First-principles data

| Compound | Space group | Case | Theory | Remark | Result |
|---|---|---|---|---|---|
| SiC | P63mc | Si on C's site at the Si core of the basal 90° Shockley partial, 4H polytype, Burgers vector 1/3⟨1-100⟩, line along ⟨11-20⟩, glide plane (0001), core structure: glide set, with the double-period reconstruction, one defect per 12.3 Å of line | r2SCAN meta-GGA | not checked against measurements | charge transition level ε(+1/0) in the bulk, relative to the VBM 0.07 eV |
| gallium(III) phosphide | F-43m | arsenic on the gallium sublattice at the Ga-core 30° Shockley partial dislocation, Burgers vector 1/6⟨112⟩, line along ⟨110⟩, glide plane (111), core structure: glide set, with its core atoms paired along the line, one defect per 15.4 Å of line | HSE06 on r2SCAN geometries | not checked against measurements; includes the potential of a charged line, which depends on the cell | charge transition level ε(+2/+1) at the dislocation core, relative to the bulk VBM 1.24 eV; charge transition level ε(+1/0) at the dislocation core, relative to the bulk VBM 1.46 eV |
| indium(III) phosphide | F-43m | missing phosphorus atom at the indium-terminated core of the 90° Shockley partial, Burgers vector 1/6⟨112⟩, line along ⟨110⟩, glide plane (111), core structure: glide set, with the double-period reconstruction, one defect per 16.7 Å of line | HSE06 on r2SCAN geometries | not checked against measurements; includes the potential of a charged line, which depends on the cell | charge transition level ε(+1/0) at the dislocation core, relative to the bulk VBM 1.30 eV |
| gallium(III) arsenide | F-43m | V_As at the perfect screw dislocation core, Burgers vector 1/2⟨110⟩, line along ⟨110⟩, core structure: glide set, reconstructed with a double period, one defect per 16.0 Å of line | r2SCAN meta-GGA | not checked against measurements | charge transition level ε(+1/-1) at the dislocation core, relative to the bulk VBM 0.28 eV; charge transition level ε(+1/-1) in the bulk, relative to the VBM 0.57 eV; charge transition level ε(-1/-3) in the bulk, relative to the VBM 0.81 eV |
| elemental silicon | Fd-3m | rhenium on the silicon site at the undissociated 60° dislocation, Burgers vector 1/2⟨110⟩, line along ⟨110⟩, glide plane (111), core structure: glide set, with a 5/7 ring and its core atoms paired along the line, one defect per 15.4 Å of line | r2SCAN meta-GGA | not checked against measurements | charge transition level ε(0/-1) in the bulk, relative to the VBM 0.21 eV |
| aluminium nitride | P63mc | Sn substituting for Al at a mixed (a+c) threading dislocation, b = 1/3⟨11-23⟩, line direction [0001], slip plane (1-100), lowest-energy core found, one defect every 10.0 Å along the line | r2SCAN meta-GGA | not checked against measurements | charge transition level ε(+1/0) at the dislocation core, relative to the bulk VBM 2.06 eV; charge transition level ε(0/-1) at the dislocation core, relative to the bulk VBM 2.21 eV; charge transition level ε(+1/-1) in the bulk, relative to the VBM 3.92 eV |